| Crystal | Space group | System | Theory | Remark | Result |
|---|---|---|---|---|---|
| CaMgBi2(102) slab | P4/nmm | - | RPBE | - | adsorption energy of H by RPBE 0.34 eV |
| Rb3Sn4(001) slab | Immm | - | RPBE | relaxed again to a volume 10% larger than its try's | adsorption energy of H by RPBE 0.11 eV; adsorption energy of OH by RPBE -0.43 eV; adsorption energy of H less that of OH by RPBE 0.53 eV |
| GdNi2Cd(001) slab | Pmma | - | RPBE | - | adsorption energy of H by RPBE -0.25 eV; adsorption energy of O by RPBE -1.51 eV; adsorption energy of H less that of O by RPBE 1.27 eV |
| Pd5AgSn3 | P63/mcm | (10-10) surface | RPBE | - | adsorption energy of H by RPBE -0.08 eV |
| rhombohedral PrZnPO(0001) slab | - | - | RPBE | - | adsorption energy of H by RPBE 1.43 eV |
| BaIrGa3 | Imma | - | RPBE | - | adsorption energy of H by RPBE -0.262 eV; adsorption energy of H less that of CO by RPBE 0.69 eV |
| Ag2HgSnSe4(001) slab | I-42m | - | RPBE | relaxed again to a volume 10% larger than its try's | adsorption energy of H by RPBE 0.66 eV |
| α-WB | I41/amd | (001) surface, slab: large | RPBE | - | adsorption energy of H by RPBE -0.41 eV |
| ErPd2Si2 | I4/mmm | - | RPBE | - | adsorption energy of H by RPBE -0.26 eV |
| BaPd2SnSb(11-2) slab | P2_1/m | - | RPBE | - | adsorption energy of H by RPBE 0.14 eV; adsorption energy of S by RPBE -1.08 eV; adsorption energy of H less that of S by RPBE 1.22 eV |
| Cd3Te2Se(010) slab | Cc | - | RPBE | relaxed again to a volume 10% larger than its try's | adsorption energy of H by RPBE 1.34 eV |
| La5Ru19As12(10-10) slab | P-62m | - | RPBE | - | adsorption energy of H by RPBE -0.787 eV |
| A15 Nb3Bi | - | - | RPBE | - | adsorption energy of H by RPBE -0.77 eV |
| LaPd(021) slab | Cmcm | slab: large | RPBE | - | adsorption energy of H by RPBE -0.691 eV |
| alpha-MgPd3 | I4/mmm | (114) surface | RPBE | - | adsorption energy of H by RPBE -0.52 eV |
| IrHgIn3(100) slab | Pm-3m | - | RPBE | - | adsorption energy of H by RPBE -0.55 eV |